Computed values

According to AM05, Ti<sub>6</sub>Ge<sub>2</sub>Ta in P-62m has an electronic DOS in a window of about ±0.2 eV centered on the Fermi energy of 0.884 states/eV per atom.

At the DFT (LDA) level, Co2AgAl3 in P3m1 shows an electronic DOS in a window of about ±0.2 eV centered on the Fermi energy of 0.694 states/eV per atom, an electron spin polarization in an energy window around E<sub>F</sub> of -44.16 %, a largest local spin magnetic moment μ<sub>spin</sub> of 1.729 μ_B, an E<sub>MCA</sub> (positive: easy axis, negative: easy plane) of 0.053 meV atom⁻¹, a K<sub>u</sub> of 0.603 MJ/m³ and an orbital magnetic moment of the most magnetic element of 0.107 μ_B.

According to BLYP, the Nb-Pt-Cu compound NbPtCu<sub>4</sub> in F-43m (+1.2% biaxial strain in the (001) plane) has an electronic DOS in a window of about ±0.2 eV centered on the Fermi energy of 0.596 states/eV per atom.

According to DFT (PBEsol), Sc4BiSe3 in Pmmm has an electronic DOS in a window of about ±0.2 eV centered on the Fermi energy of 0.545 states/eV per atom.

According to DFT (PBEsol), Sr<sub>2</sub>CdGeN in P2<sub>1</sub>/m (-1% biaxial strain in the (001) plane) has an electronic DOS in a window of about ±0.2 eV centered on the Fermi energy of 0.432 states/eV per atom, a strain energy per atom of 1.502 meV atom⁻¹ and a mean in-plane stress (negative in compression) of -1.016 GPa.

According to DFT (r2SCAN), Ti2InAl in P4/mmm has an electronic DOS in a window of about ±0.2 eV centered on the Fermi energy of 0.746 states/eV per atom and an average electron speed at the Fermi level of 3.388 10⁵ m/s.

According to HSEsol, the Sc-Rh-In compound ScRh<sub>4</sub>In<sub>3</sub> in R-3m (+2.25% shear strain between [1-100] and [0001]) (remark: doubtful: the average over energy may be far from the value at the Fermi level itself, and can even change the other way) has an electronic DOS in a window of about ±0.2 eV centered on the Fermi energy of 0.285 states/eV per atom.

According to DFT (r2SCAN), the tin selenide SnSe in P-6m2 has an electronic DOS in a window of about ±0.2 eV centered on the Fermi energy of 0.260 states/eV per atom, an average electron speed at the Fermi level of 6.557 10⁵ m/s, a shear modulus (VRH average) of 11.09 GPa, a Young's modulus (Voigt–Reuss–Hill average) of 30.79 GPa, an elastic modulus C<sub>11</sub> of 46.01 GPa and an elastic modulus C<sub>12</sub> of 38.17 GPa. Measurements on SnSe (α, Pnma) find a shear modulus of 16 GPa and a Young's modulus of 39 GPa.

According to BEEF-vdW, CaIrSn2 in Cmcm has an electronic DOS in a window of about ±0.2 eV centered on the Fermi energy of 0.384 states/eV per atom.

At the hybrid DFT (HSE06) level, the Zr-Ir compound ZrIr in P4/mmm shows an electronic DOS in a window of about ±0.2 eV centered on the Fermi energy of 0.595 states/eV per atom and an average electron speed at the Fermi level of 6.929 10⁵ m/s.

According to AM05, the Fe-Sn compound Fe<sub>7</sub>Sn in I4/mmm (-3% uniaxial strain along [001]) has an electronic DOS in a window of about ±0.2 eV centered on the Fermi energy of 0.974 states/eV per atom, an electron spin polarization in an energy window around E<sub>F</sub> of -8.60 % and a largest local spin magnetic moment μ<sub>spin</sub> of 2.447 μ_B.

At the BEEF-vdW level, V2GaB in P63/mmc (on the lattice of V2GaC) shows an electronic DOS in a window of about ±0.2 eV centered on the Fermi energy of 0.347 states/eV per atom.

According to DFT (r2SCAN), the Rh-Al compound Rh<sub>7</sub>Al in Fm-3m (-0.75% biaxial strain in the (001) plane) has an electronic DOS in a window of about ±0.2 eV centered on the Fermi energy of 0.935 states/eV per atom, a strain energy per atom of 2.131 meV atom⁻¹ and a mean in-plane stress (negative in compression) of -3.154 GPa.

According to hybrid DFT (HSE06), AuHg4 in I4/mmm (on the lattice of AuAg4) has an electronic DOS in a window of about ±0.2 eV centered on the Fermi energy of 0.284 states/eV per atom.

According to MS-PBEl, the Mo-Ni-Ag-Al compound MoNiAg<sub>2</sub>Al<sub>6</sub> in Amm2 (-3% uniaxial strain along [100], other dimensions held) has an electronic DOS in a window of about ±0.2 eV centered on the Fermi energy of 0.308 states/eV per atom.

At the vdW-DF-cx level, ordered CdS<sub>0.6</sub>Se<sub>0.4</sub> in Immm (+2.25% shear strain between [001] and [100]) shows an electronic DOS in a window of about ±0.2 eV centered on the Fermi energy of 0.197 states/eV per atom.

At the DFT (PBEsol) level, Ti<sub>2</sub>FeIr<sub>2</sub>CuGa<sub>2</sub> in P-4m2 (-1.5% biaxial strain in the (001) plane, other dimensions held) shows an electronic DOS in a window of about ±0.2 eV centered on the Fermi energy of 0.524 states/eV per atom, an electron spin polarization in an energy window around E<sub>F</sub> of 23.96 %, a largest local spin magnetic moment μ<sub>spin</sub> of 0.519 μ_B and a mean in-plane stress (negative in compression) of -5.893 GPa.

At the MS-PBEl level, Y<sub>3</sub>ScGeBiS<sub>2</sub> in Pm shows an electronic DOS in a window of about ±0.2 eV centered on the Fermi energy of 0.274 states/eV per atom.

According to DFT (r2SCAN), the Sc-Zr-Fe compound Sc<sub>4</sub>ZrFe<sub>5</sub> in P4/mmm (remark: doubtful: the cell's symmetry or starting geometry may have kept it from a lower structure) has an electronic DOS in a window of about ±0.2 eV centered on the Fermi energy of 1.338 states/eV per atom.

At the DFT (LDA) level, the Sr-Rh-Pt compound Sr<sub>2</sub>Rh<sub>2</sub>Pt in Immm (on the lattice of Sr2Rh2Ni) shows an electronic DOS in a window of about ±0.2 eV centered on the Fermi energy of 0.877 states/eV per atom.

At the DFT (PBEsol) level, Ba2PtCuSb2 in P-6m2 (-3% biaxial strain in the (0001) plane) shows an electronic DOS in a window of about ±0.2 eV centered on the Fermi energy of 0.334 states/eV per atom, a strain energy per atom of 28.50 meV atom⁻¹ and a mean in-plane stress (negative in compression) of -5.545 GPa.

According to DFT (r2SCAN), the Rh-Pd compound RhPd<sub>8</sub> in I4/mmm has an electronic DOS in a window of about ±0.2 eV centered on the Fermi energy of 2.095 states/eV per atom.

According to r²SCAN+D3(BJ), the copper tin telluride Cu<sub>2</sub>SnTe<sub>3</sub> in Imm2 (at 3 GPa) has an electronic DOS in a window of about ±0.2 eV centered on the Fermi energy of 0.069 states/eV per atom.

At the r²SCAN+SOC level, Rh5InAl4 in P4/mmm shows an electronic DOS in a window of about ±0.2 eV centered on the Fermi energy of 0.263 states/eV per atom.

According to DFT (PBEsol), the Mg-Zn compound MgZn<sub>2</sub> in C2/c has an electronic DOS in a window of about ±0.2 eV centered on the Fermi energy of 0.253 states/eV per atom.

At the DFT (PBEsol) level, Ga<sub>5</sub>N<sub>3</sub>As<sub>2</sub> in I4/mmm shows an electronic DOS in a window of about ±0.2 eV centered on the Fermi energy of 0.297 states/eV per atom.

At the DFT (PBEsol) level, the molybdenum gallium carbide Mo<sub>2</sub>GaC in C2/m shows an electronic DOS in a window of about ±0.2 eV centered on the Fermi energy of 0.565 states/eV per atom and an energy relative to the P63/mmc phase of 48.43 meV atom⁻¹.

According to DFT (r2SCAN), the Ni-Ru compound NiRu<sub>4</sub> in I4/mmm has an electronic DOS in a window of about ±0.2 eV centered on the Fermi energy of 1.230 states/eV per atom.

According to DFT (r2SCAN), the manganese cobalt silicide Mn<sub>3</sub>Co<sub>4</sub>Si in P4/mmm has an electronic DOS in a window of about ±0.2 eV centered on the Fermi energy of 0.522 states/eV per atom, an electron spin polarization in an energy window around E<sub>F</sub> of 68.14 % and a largest local spin magnetic moment μ<sub>spin</sub> of 3.396 μ_B.

At the DFT (r2SCAN) level, Mg<sub>3</sub>RuPd<sub>2</sub>InPb<sub>2</sub> in Amm2 (on the lattice of Mg3RuPd2InGe2) (remark: doubtful) shows an electronic DOS in a window of about ±0.2 eV centered on the Fermi energy of 0.360 states/eV per atom.

At the DFT (PBEsol) level, the In-Bi compound In<sub>4</sub>Bi in P-3m1 (remark: doubtful) shows an electronic DOS in a window of about ±0.2 eV centered on the Fermi energy of 0.432 states/eV per atom.

According to DFT (PBEsol), the scandium rhodium gold boride Sc<sub>2</sub>Rh<sub>4</sub>Au<sub>2</sub>B in I4/mmm has an electronic DOS in a window of about ±0.2 eV centered on the Fermi energy of 0.471 states/eV per atom, a shear modulus (VRH average) of 74.66 GPa, a Young's modulus (Voigt–Reuss–Hill average) of 198.9 GPa, an elastic modulus C<sub>11</sub> of 333.9 GPa, an elastic modulus C<sub>12</sub> of 104.1 GPa and an elastic modulus C<sub>13</sub> of 151.8 GPa.